Computed values

| Formula | Space group | System | Functional | Remark | Result |
|---|---|---|---|---|---|
| Cd5S3Se2 | #160 | (11-20) face, 6.4 Å film | DFT (PBE) | - | computed smallest direct gap 1.616 eV |
| Al4GaN5 | #160 | O_N (site 1 of 5), 5% O | DFT (PBE) | doubtful | computed widest gap near the Fermi level 2.686 eV |
| ScInN2 | R-3m | neutral Sc-on-In antisite, 28-atom cell | DFT (PBE) | - | computed widest gap near the Fermi level 1.754 eV; computed gap between filled and empty levels 1.754 eV |
| zinc-blende OZn | - | V_Zn (q = 0), 32-atom cell | DFT (PBE) | doubtful: the moment doesn't fit the electron count, so bands are partly filled on this k-mesh | net spin moment of the cell 1.414 μB; largest spin moment on one atom 0.167 μB |
| CdO4SiZn | #24 | V_O (q = 0) (site 1 of 2), 28-atom cell, from the pure elements | r2SCAN+rVV10 | doubtful: it includes the strain energy of another functional's geometry | formation energy 4.92 eV |
| monoclinic O3RbTa | - | N_O (site 2 of 4), 8.33% N | revPBE | - | computed widest gap near the Fermi level 2.300 eV; computed gap between filled and empty levels 0.642 eV |
| CdSr | #221 | (110) face, 14.0 Å film | r2SCAN meta-GGA | - | computed band gap 0.00 eV |
| C3Ta2V | #139 | (110) face, 6.6 Å film | DFT-LDA | - | computed band gap 0.00 eV |